Calculated properties

At the r²SCAN+rVV10 level, monoclinic CsAuPSeS2 (C2/m, monoclinic) (600 K) shows a lattice heat conductivity of 0.62 W/(m·K), a lattice thermal conductivity κl in the absence of isotopic disorder of 0.62 W/(m·K), a lattice thermal conductivity at a grain size of 100 nm of 0.54 W/(m·K), a lattice thermal diffusivity of 0.43 mm²/s, a constant-volume volumetric heat capacity ρc_v of 1.44 MJ/(m³ K) and an anharmonic linewidth/frequency (heat-capacity-weighted, %) of 5.4.
At the r²SCAN+rVV10 level, monoclinic AsS2 (C2, monoclinic) (300 K) shows a lattice heat conductivity of 1.3 W/(m·K), a lattice thermal conductivity κl in the absence of isotopic disorder of 1.3 W/(m·K), a lattice thermal conductivity at a grain size of 100 nm of 1.1 W/(m·K), a lattice thermal diffusivity of 0.84 mm²/s, a constant-volume volumetric heat capacity ρc_v of 1.59 MJ/(m³ K) and an anharmonic linewidth/frequency (heat-capacity-weighted, %) of 3.0.
At the r²SCAN+rVV10 level, monoclinic GeSb (C2/m, monoclinic) (300 K) shows a lattice heat conductivity of 7.0 W/(m·K), a lattice thermal conductivity κl in the absence of isotopic disorder of 7.2 W/(m·K), a lattice thermal conductivity at a grain size of 100 nm of 3.8 W/(m·K), a lattice thermal diffusivity of 5.0 mm²/s, a constant-volume volumetric heat capacity ρc_v of 1.40 MJ/(m³ K) and an anharmonic linewidth/frequency (heat-capacity-weighted, %) of 0.66.
According to r2SCAN, orthorhombic Ba2Bi2O7 (Imma, orthorhombic) (300 K) has a phonon thermal conductivity along the a axis of 3.0 W/(m·K), a b-direction phonon thermal conductivity kph of 3.3 W/(m·K) and a LTC along the c-axis of 2.4 W/(m·K).
At the r2SCAN level, orthorhombic CaMg2Se3 (Immm, orthorhombic) (300 K) shows a phonon thermal conductivity along the a axis of 3.5 W/(m·K), a b-direction phonon thermal conductivity kph of 3.2 W/(m·K) and a LTC along the c-axis of 2.5 W/(m·K).
At the r2SCAN level, trigonal SrPtWO6 (P312, trigonal) (600 K) shows a phonon thermal conductivity along the a axis of 2.9 W/(m·K), a b-direction phonon thermal conductivity kph of 2.9 W/(m·K) and a LTC along the c-axis of 1.5 W/(m·K).
According to r2SCAN, Hf7TiO16 (P-1) (at 600 K) has a lattice heat conductivity of 3.3 W/(m·K), a lattice thermal conductivity κl in the absence of isotopic disorder of 3.3 W/(m·K), a lattice thermal conductivity at a grain size of 100 nm of 2.9 W/(m·K), a lattice thermal diffusivity of 0.97 mm²/s, a constant-volume volumetric heat capacity ρc_v of 3.37 MJ/(m³ K) and an anharmonic linewidth/frequency (heat-capacity-weighted, %) of 4.0.
According to r²SCAN+rVV10, NaPrTe2 (Fd-3m) (at 300 K) has a lattice heat conductivity of 1.8 W/(m·K), a lattice thermal conductivity κl in the absence of isotopic disorder of 1.8 W/(m·K), a lattice thermal conductivity at a grain size of 100 nm of 1.1 W/(m·K), a lattice thermal diffusivity of 1.5 mm²/s, a constant-volume volumetric heat capacity ρc_v of 1.22 MJ/(m³ K) and an anharmonic linewidth/frequency (heat-capacity-weighted, %) of 2.7.